Calculated properties

triclinic BaFe2P2O8 [P-1] by PBE+U → mean atomic volume 13 Å^3/atom
cubic CsKNiF6 [F-43m] by DFT-PBEsol (remark: without LO-TO splitting) → ω_max(Γ) 632 cm-1
tetragonal La2ScFeO6 [P4/mmm], under 6 GPa pressure by DFT-PBE → mean atomic volume 12 Å^3/atom
rhombohedral bismuth scandate [R3c], ε_biax = -1.5% in the (0001) plane by GW (G₀W₀@PBEsol) → computed smallest valence-to-conduction band gap at the same k-point 4.091 eV
orthorhombic Sc3CoGeSi [Pnma] by DFT-PBE → maximum site-projected spin moment 0.000 μB
TaSnSe4, 2D form by DFT-PBE → density of electronic states g(E) within roughly 0.2 eV on either side of the Fermi level 0.268 states/eV per atom
tetragonal HfPbSi2O8 [I-4m2] by HSE06@PBE → computed VBM–CBM gap 3.0 eV
stannite Cu2CdSiTe4, +1.6% uniaxial strain parallel to [110] by DFT-PBEsol → mean atomic volume 28 Å^3/atom
Fe3PdN [Pm-3m], +1.5% biaxial strain in the (001) plane by TPSS → computed VBM–CBM gap 0.0 eV
hexagonal WCo [P-6m2], at the lattice parameters of WRu by SevenNet-0 (machine-learned potential) → softest optical mode frequency at q = 0 (negative if unstable) 49.54 cm-1
orthorhombic MgB2Si2 [Pnnm] by DFT-r2SCAN → theoretical density 2.469 g/cc, mean nearest-neighbour (NN) spacing 2.087 Å, unit-cell parameter a 5.631 Å, b 7.175 Å, unit-cell parameter c 3.399 Å, ⟨d⟩ from the Si site to its 3 NNs 1.984 Å
tetragonal RhPb2 [I4/mcm] by DFT-PBE → density of electronic states g(E) within roughly 0.2 eV on either side of the Fermi level 0.517 states/eV per atom
tetragonal ordered Hf0.5Zr0.25Ti0.25O2 [P-42m], -0.75% uniaxial strain parallel to [100] by DFT (LDA) (remark: doubtful) → effective mass of electrons 1.96 m_e
cubic NiZrF6 [Fm-3m] by WC → mean atomic volume 16 Å^3/atom
cubic BaZrO3 [Pm-3m], +0.5% uniaxial strain along [111] by DFT-PBE → average electronic part of the relative permittivity 4.878 [experiment: unstrained BaZrO3 (Pm-3m): electronic permittivity 4]
BiSbSe3, sheet by PBE+D3 (remark: doubtful) → E_vac − E_VBM 5.6 eV